First-principles data

Formula; Symmetry; System; Functional; Remark; Result
Mo; Im-3m; in tension along [221], other stresses relaxed; r²SCAN; past the first instability in r2SCAN; "shortest Mo-Mo distance (among the unstrained crystal's neighbours, at the highest stress) 2.64 Å; longest Mo-Mo distance (among the unstrained crystal's neighbours, at the highest stress) 3.41 Å"
isolated slab with 3 metal-atom layers built from bulk ferroelectric Pca21 HfO2 in the (111) orientation; -; clean slab with relaxed in-plane lattice vectors, areas from the initial (as-cut) cell, polar axis along [001]; r2SCAN+rVV10; not checked against measurements; "polar displacement in the film's middle as a share of the bulk's (along the bulk's direction) 71 %; polar displacement of the cations relative to the anions in the film's middle (in-plane magnitude) 0.202 Å; polar displacement of the cations relative to the anions in the film's middle (toward the positive face) 0.069 Å"